Computed values

[GGA-PBEsol] NiCo2Ir12 (I4/m, #87), +1.6% (001) biaxial strain, out-of-plane dimension fixed: average nearest-neighbor distance = 2.671 Å, distance from iridium to the closest atom in its first coordination shell = 2.664 Å, longest Ir bond length in the first coordination shell = 2.756 Å
[HSE06 hybrid DFT] H4FeNBr3 (P6_3, #173): calculated VBM–CBM gap = 3.25 eV
[r2SCAN meta-GGA] PtHf3 (Pm-3n, #223): bulk elastic modulus = 153 GPa
[GGA-PBEsol] GaPd2SrP (I4mm, #107): calculated VBM–CBM gap = 0.00 eV
[r²SCAN+D3(BJ)] Sc2Si4O11 (P-1, #2): electron band mass = 1.62 m_e
[DFT-LDA] Nb2CSe2 (R-3m, #166), R-3m before relaxation: N(E) within ~0.2 eV of EF = 0.230 states/eV per atom
[CHGNet 0.3.0 (machine-learned potential)] MoZn2O5 (C2, #5): volume per atom = 12.8 Å^3/atom
[RS-DDH] YLaO3 (P-6m2, #187), +1.6% biaxial strain parallel to (0001): calculated Eg^dir = 4.416 eV
[r2SCAN meta-GGA] Ta3TeSeS4, 2D form (remark: doubtful): workfunction = 4.66 eV
[TPSSh] TiCaGeO5 (C2/c, #15): calculated VBM–CBM gap = 3.93 eV
[optB88-vdW] half-Heusler InLiGe: calculated VBM–CBM gap = 0.00 eV
[GGA-PBEsol] BaYb2NiO5 (Immm), +1.5% uniaxial strain along [001] (remark: 4f moments left out): N(E) within ~0.2 eV of EF = 0.322 states/eV per atom, spin polarisation of the electronic states near the Fermi level = -69.11 %, maximum site-projected spin moment = 0.879 μ_B
[GGA-PBEsol] InTi8 (I4/mmm, #139): volume per atom = 17.1 Å^3/atom
[HSE06 hybrid DFT] CaSrNI (P-3m1, #164): formation energy per atom = -1.22 eV/atom
[HSE06+D3(BJ)] C22H12N2O2S (P-1, #2), at 1 gigapascals (remark: doubtful: the cell isn't fully relaxed): calculated Eg^dir = 1.512 eV, mh* (harmonic average over directions) = 5.222 m_e
[DFT-LDA] PbAlNb6 (Pm-3, #200): calculated VBM–CBM gap = 0.00 eV